Computed values

crystal  case  functional  remark  result
Si(111), with one H on each top Si atom  surface Si atom (bonded to 3 Si, and to C of the adsorbate; level with the adsorbate-free surface's top heavy atom) beside reacted CH2 (turned into CH3 (with H from the slab, on Si)), coverage 0.87 per nm²  r²SCAN ΔSCF on r²SCAN+rVV10 geometries  other products may be lower  core-level Si 2p3/2 binding energy (from the vacuum level of the adsorbate-free surface, calibrated to one measured line) 104.17 eV; core-level Si 2p3/2 binding-energy shift (relative to the substrate's own line) 0.18 eV; initial-state part of the Si 2p3/2 shift (relative to the substrate's own line) -0.07 eV; final-state (screening) part of the Si 2p3/2 shift (relative to the substrate's own line) 0.25 eV
adsorbate-free β-Si₃N₄(0001)  surface Si atom (bonded to 3 N, and to N of the adsorbate; 0.2 Å below the adsorbate-free surface's top heavy atom; one of 3 alike) beside intact adsorbed Zr(NEtMe)4, surface coverage 0.67 nm⁻²  PBEsol ΔSCF on r²SCAN+rVV10 geometries  its lab check passed, but had no case like this; the surface is metastable, as it has a lower form; partly dissociated, with a bond stretched by over 18%  core-level Si 2p3/2 binding energy (from the vacuum level of the adsorbate-free surface, calibrated to one measured line) 106.97 eV; core-level Si 2p3/2 binding-energy shift (relative to the substrate's own line) 0.24 eV